Within GGA-PBEsol, rocksalt AgCl in Fm-3m (constrained to the NaCl lattice) is found to have a static εr of 22. In experiments on unstrained AgCl (Fm-3m), the static permittivity is 12.3 (at 2 MHz).
InOBr in Pmmn (+4.5% axial strain in the [010] direction) was studied in PBE+D3(BJ), where its static εr equals 8.
Ba2ZrTiO6 in Fm-3m (at p = 10 GPa) was studied in GGA-PBE (remark: doubtful), where its static εr equals 66.
fluorite-type SrCl2 in Fm-3m was studied in GGA-PBE, where its static εr equals 8. In the lab, SrCl2 (Fm-3m) shows a static permittivity of 9.2 (fluorite, 298 K).
Within GGA-PBE, zinc-blende AlAs in F-43m (-4.5% biaxial strain in the (001) plane, other dimensions held) is found to have a static εr of 11. Experiment gives unstrained AlAs (zincblende, F-43m) a static permittivity of 10.1 (300 K).
Within GGA-PBEsol, tetragonal HfO2 (-1% axial strain in the [001] direction) is found to have a static εr of 54. In the lab, unstrained HfO2 (phase not stated) shows a static permittivity of 25 (bulk value).
Within GGA-PBE, Sc2GaN3 in Immm is found to have a static εr of 111.
Within DFT-LDA, rocksalt MgS in Fm-3m ((001) in-plane biaxial strain of -1%) is found to have a static εr of 14. Measurements on unstrained MgS (rock salt, Fm-3m) find a static permittivity of 11.